DFT results

According to HSE03, Cd₂GeS₈SiZn₂ (No. 12) (remark: doubtful: it includes the strain energy of another functional's geometry) has a ΔH_mix relative to CdZnGeS₄ (Imma) and CdZnSiS₄ (Imma) of 0.471 meV/atom.

According to rev-vdW-DF2, a sheet of 1T-VS2 (P-3m1) (2 layers) has an energy of cleavage of 0.47 J/m^2.

Experiment gives In (I4/mmm) a mean surface energy of 0.63 J/m² (generally measured just below melting point). According to r²SCAN, a (110) slab of indium (In) (No. 229) (13.4 Å film) (remark: doubtful: it includes the strain energy of another functional's geometry) has a surface energy per unit area of 0.38 J/m^2.

According to PBE, a (100) slab of CGe₃ (No. 115) (16.3 Å film) has a DOS within ~0.2 eV of EF of 0.126 states/eV per atom.